Compound; Symmetry; Method; Result
film of MgF₂(101) on BeAl₂O₄(100); -; r2SCAN+rVV10; "work per unit area to separate the interface into two free surfaces 1.63 J/m^2; shortest interatomic distance across the interface 1.75 Å; interfacial dipole 0.654 eV"
Ti5C2N; R-3m; DFT (r2SCAN); E_f -1.04 eV atom⁻¹